DFT results

Within BEEF-vdW on rev-vdW-DF2 geometries, an ordered monolayer of the thiol C11H24OS (R-SH → RS* + ½ H2, R = 11-hydroxyundecyl) on bare (110)-oriented NiAl surface (4.33 molecules per nm², 1 per cell) (remark: this kind of calculation missed its lab check; such changes were mostly too negative) is found to have a work function change upon coating of -1.01 eV.
An ordered monolayer of the alkene C8H8 (Ge-H* + R-CH=CH2 → Ge-CH2CH2R*, R = phenyl) on Ge(111) surface whose outermost atoms are each bonded to one terminal H (3.61 molecules per nm², 2 per cell) was studied in optB88-vdW on rev-vdW-DF2 geometries (remark: this kind of calculation missed its lab check; such changes were mostly too negative), where its coating-induced work function change Δφ from the vacuum level shift under flat-band conditions equals -0.50 eV.
Within rev-vdW-DF2, an ordered monolayer of the amine C18H39N (R-NH2 → RNH2*, R = octadecyl) on Cu(110) (clean surface) (5.58 molecules per nm², 1 per cell) (remark: this kind of calculation missed its lab check; such changes were mostly too negative; a thicker slab binds a little more weakly) is found to have a work function change upon coating of -2.71 eV.
Within r2SCAN+rVV10 on rev-vdW-DF2 geometries, an ordered monolayer of the sulfonic acid C8H18O3S (R-SO3H → RSO3* + H*, R = octyl, H* on a surface anion) on bare tetragonal SrTiO3(001), TiO2-ended (3.3 molecules per nm², 1 per cell) (remark: this kind of calculation missed its lab check; such changes were mostly too negative) is found to have a coating-induced work function change Δφ from the vacuum level shift under flat-band conditions of -1.09 eV.
An ordered monolayer of the carboxylic acid C5H10O2 (R-COOH → RCOO* + ½ H2, R = butyl) on bare Ir(111) (3.93 molecules per nm², 1 per cell) was studied in r2SCAN+rVV10 on rev-vdW-DF2 geometries (remark: this kind of calculation missed its lab check; such changes were mostly too negative), where its work function change upon coating equals -2.04 eV.
An ordered monolayer of the phosphonic acid C12H27O3P (R-PO(OH)2 → RPO3H* + H*, R = dodecyl, H* on a surface anion) on bare (10-10)-oriented AlN surface (2.59 molecules per nm², 2 per cell) was studied in optB88-vdW on rev-vdW-DF2 geometries (remark: this kind of calculation missed its lab check; such changes were mostly too negative; protons moved, so the layer isn't quite the equation's product), where its coating-induced work function change Δφ from the vacuum level shift under flat-band conditions equals 1.14 eV.
Within BEEF-vdW on rev-vdW-DF2 geometries, an ordered monolayer of the alkyne C8H6 (R-C≡CH → RCC* + ½ H2, R = phenyl) on Au(111) (clean surface) (3.43 molecules per nm², 1 per cell) (remark: this kind of calculation missed its lab check; such changes were mostly too negative; without the herringbone reconstruction) is found to have a work function change upon coating of -1.64 eV.
An ordered monolayer of the carboxylic acid C7H6O2 (R-COOH → RCOO* + ½ H2, R = phenyl) on uncoated W2N(001) in the tetragonal β-Mo2N structure type (3.64 molecules per nm², 2 per cell) was studied in r2SCAN+rVV10 on rev-vdW-DF2 geometries (remark: this kind of calculation missed its lab check; such changes were mostly too negative; a carboxylate has bent over, and binds through its carbon too; a ring has leant over, and binds through its carbons), where its work function change upon coating equals -1.04 eV.
Within optB88-vdW on rev-vdW-DF2 geometries, an ordered monolayer of the alcohol C4H10O (R-OH → RO* + H*, R = butyl, H* on a surface anion) on bare (10-10)-oriented GaN surface (3.04 molecules per nm², 1 per cell) (remark: this kind of calculation missed its lab check; such changes were mostly too negative) is found to have a coating-induced work function change Δφ from the vacuum level shift under flat-band conditions of -0.34 eV.
Within r2SCAN+rVV10 on rev-vdW-DF2 geometries, an ordered monolayer of the phosphonic acid C10H6F17O3P (R-PO(OH)2 → RPO3H* + H*, R = 1H,1H,2H,2H-perfluorodecyl, H* on a surface anion) on bare rutile GeO2(110) (2.24 molecules per nm², 2 per cell) (remark: this kind of calculation missed its lab check; sensitive to the slab's thickness; such changes were mostly too negative; protons moved, so the layer isn't quite the equation's product) is found to have a coating-induced work function change Δφ from the vacuum level shift under flat-band conditions of -0.89 eV.
An ordered monolayer of the amine C6H7N (R-NH2 → RNH2*, R = phenyl) on bare α-Al2O3(1-102) slab (4.11 molecules per nm², 2 per cell) was studied in optB88-vdW on rev-vdW-DF2 geometries (remark: this kind of calculation missed its lab check; such changes were mostly too negative), where its coating-induced work function change Δφ from the vacuum level shift under flat-band conditions equals -1.78 eV.
An ordered monolayer of the thiol C12H26S (R-SH → RS* + ½ H2, R = dodecyl) on Ti(0001) (clean surface) (4.49 molecules per nm², 1 per cell) was studied in r2SCAN+rVV10 on rev-vdW-DF2 geometries (remark: this kind of calculation missed its lab check; r2SCAN+rVV10's magnetism here may be an artefact; such changes were mostly too negative; without spin, though the layer may be magnetic), where its work function change upon coating equals -2.17 eV.
Within optB88-vdW on rev-vdW-DF2 geometries, an ordered monolayer of the amine C10H6F17N (R-NH2 → RNH2*, R = 1H,1H,2H,2H-perfluorodecyl) on clean wz-ZnO(10-10) surface (1.99 molecules per nm², 1 per cell) (remark: this kind of calculation missed its lab check; such changes were mostly too negative) is found to have a coating-induced work function change Δφ from the vacuum level shift under flat-band conditions of -1.17 eV.
Within BEEF-vdW on rev-vdW-DF2 geometries, an ordered monolayer of the alcohol C10H5F17O (R-OH → RO* + ½ H2, R = 1H,1H,2H,2H-perfluorodecyl) on Ta(110) (clean surface) (3.26 molecules per nm², 1 per cell) (remark: this kind of calculation missed its lab check; such changes were mostly too negative) is found to have a work function change upon coating of 0.05 eV.
An ordered monolayer of the carboxylic acid C12H22O2 (R-COOH → RCOO* + H*, R = undec-10-enyl, H* on a surface anion) on adsorbate-free monoclinic ZrO2(-111) surface (2.25 molecules per nm², 1 per cell) was studied in rev-vdW-DF2 (remark: this kind of calculation missed its lab check; such changes were mostly too negative), where its coating-induced work function change Δφ from the vacuum level shift under flat-band conditions equals -1.13 eV.
An ordered monolayer of the thiol C12H23F3S (R-SH → RS* + ½ H2, R = 12,12,12-trifluorododecyl) on bare RuAl(110) (3.99 molecules per nm², 1 per cell) was studied in BEEF-vdW on rev-vdW-DF2 geometries (remark: this kind of calculation missed its lab check; r2SCAN+rVV10's magnetism here may be an artefact; such changes were mostly too negative), where its work function change upon coating equals 0.10 eV.
An ordered monolayer of the alkyne C20H38 (R-C≡CH → RCC* + ½ H2, R = octadecyl) on Al(111) (clean surface) (4.84 molecules per nm², 1 per cell) was studied in r2SCAN+rVV10 on rev-vdW-DF2 geometries (remark: this kind of calculation missed its lab check; such changes were mostly too negative; a thicker slab binds a little more weakly), where its work function change upon coating equals -1.58 eV.
Within rev-vdW-DF2, an ordered monolayer of the thiol C12H10S (R-SH → RS* + H*, R = biphenyl-4-yl, H* on a surface anion) on anatase-type TiO2 with a clean exposed (101) plane (5.17 molecules per nm², 2 per cell) (remark: this kind of calculation missed its lab check; such changes were mostly too negative; protons moved, so the layer isn't quite the equation's product) is found to have a coating-induced work function change Δφ from the vacuum level shift under flat-band conditions of -1.31 eV.
An ordered monolayer of the sulfonic acid C10H5F17O3S (R-SO3H → RSO3* + H*, R = 1H,1H,2H,2H-perfluorodecyl, H* on a surface anion) on adsorbate-free monoclinic HfO2(001) surface (3.79 molecules per nm², 1 per cell) was studied in BEEF-vdW on rev-vdW-DF2 geometries (remark: this kind of calculation missed its lab check; such changes were mostly too negative; the surface may rebuild to a lower form), where its coating-induced work function change Δφ from the vacuum level shift under flat-band conditions equals 0.35 eV.
An ordered monolayer of the amine C4H11N (R-NH2 → RNH2*, R = butyl) on bare TiN(100) (3.2 molecules per nm², 2 per cell) was studied in optB88-vdW on rev-vdW-DF2 geometries (remark: this kind of calculation missed its lab check; such changes were mostly too negative; noisy by about 0.05 eV; its size may be too small, as electrons can leak through the layer), where its work function change upon coating equals -1.43 eV.
Within BEEF-vdW on rev-vdW-DF2 geometries, an ordered monolayer of the thiol C10H5F17S (R-SH → RS* + ½ H2, R = 1H,1H,2H,2H-perfluorodecyl) on bare WC(0001), ending in W (3.42 molecules per nm², 1 per cell) (remark: this kind of calculation missed its lab check; such changes were mostly too negative) is found to have a work function change upon coating of -0.61 eV.
Within rev-vdW-DF2, an ordered monolayer of the carboxylic acid C12H25NO2 (R-COOH → RCOO* + ½ H2, R = 11-aminoundecyl) on Co(0001) (clean surface) (5.44 molecules per nm², 2 per cell) (remark: this kind of calculation missed its lab check; such changes were mostly too negative) is found to have a work function change upon coating of -2.37 eV.
Within BEEF-vdW on rev-vdW-DF2 geometries, an ordered monolayer of the amine C4H11N (R-NH2 → RNH2*, R = butyl) on bare (100)-oriented TiC surface (3.57 molecules per nm², 1 per cell) (remark: this kind of calculation missed its lab check; such changes were mostly too negative) is found to have a work function change upon coating of -1.94 eV.
An ordered monolayer of the phosphonic acid C12H11O3P (R-PO(OH)2 → RPO3H* + ½ H2, R = biphenyl-4-yl) on Rh(111) (clean surface) (3.22 molecules per nm², 1 per cell) was studied in rev-vdW-DF2 (remark: this kind of calculation missed its lab check; such changes were mostly too negative), where its work function change upon coating equals -1.35 eV.
An ordered monolayer of the phosphonic acid C2H7O3P (R-PO(OH)2 → RPO3H* + H*, R = ethyl, H* on a surface anion) on bare rutile SnO2(110) (3.11 molecules per nm², 2 per cell) was studied in optB88-vdW on rev-vdW-DF2 geometries (remark: this kind of calculation missed its lab check; sensitive to the slab's thickness; such changes were mostly too negative; a proton has passed between the heads, so the equation gives their average form), where its coating-induced work function change Δφ from the vacuum level shift under flat-band conditions equals -1.56 eV.
Within r2SCAN+rVV10 on rev-vdW-DF2 geometries, an ordered monolayer of the alkyne C8H6 (R-C≡CH → RCC* + ½ H2, R = phenyl) on Ag(111) (clean surface) (3.97 molecules per nm², 2 per cell) (remark: this kind of calculation missed its lab check; such changes were mostly too negative) is found to have a work function change upon coating of -1.18 eV.
Within rev-vdW-DF2, an ordered monolayer of the carboxylic acid C12H22O2 (R-COOH → RCOO* + ½ H2, R = undec-10-enyl) on Mo(110) (clean surface) (4.77 molecules per nm², 1 per cell) (remark: this kind of calculation missed its lab check; such changes were mostly too negative; a carboxylate has bent over, and binds through its carbon too) is found to have a work function change upon coating of -0.54 eV.
Within optB88-vdW on rev-vdW-DF2 geometries, an ordered monolayer of the amine C10H6F17N (R-NH2 → RNH2*, R = 1H,1H,2H,2H-perfluorodecyl) on Pt(111) (clean surface) (3 molecules per nm², 1 per cell) (remark: this kind of calculation missed its lab check; such changes were mostly too negative; noisy by about 0.05 eV) is found to have a work function change upon coating of -1.32 eV.
An ordered monolayer of the thiol C10H5F17S (R-SH → RS* + ½ H2, R = 1H,1H,2H,2H-perfluorodecyl) on adsorbate-free θ-phase TaN(0001) with Ta as the top layer (3.84 molecules per nm², 2 per cell) was studied in BEEF-vdW on rev-vdW-DF2 geometries (remark: this kind of calculation missed its lab check; such changes were mostly too negative), where its work function change upon coating equals -0.04 eV.
Within BEEF-vdW on rev-vdW-DF2 geometries, an ordered monolayer of the alcohol C8H18O (R-OH → RO* + H*, R = octyl, H* on a surface anion) on pristine (0001) surface of hexagonal La2O3 (4.99 molecules per nm², 2 per cell) (remark: this kind of calculation missed its lab check; such changes were mostly too negative; includes a rearrangement of the surface) is found to have a coating-induced work function change Δφ from the vacuum level shift under flat-band conditions of -0.87 eV.
An ordered monolayer of the amine C4H11N (R-NH2 → RNH2*, R = butyl) on bare Ru(10-10) (3.49 molecules per nm², 2 per cell) was studied in rev-vdW-DF2 (remark: this kind of calculation missed its lab check; such changes were mostly too negative), where its work function change upon coating equals -2.62 eV.
An ordered monolayer of the carboxylic acid C7H6O2 (R-COOH → RCOO* + ½ H2, R = phenyl) on bare CoSi2(111), ending in a Si-Co-Si trilayer (3.28 molecules per nm², 2 per cell) was studied in rev-vdW-DF2 (remark: this kind of calculation missed its lab check; such changes were mostly too negative), where its work function change upon coating equals -2.32 eV.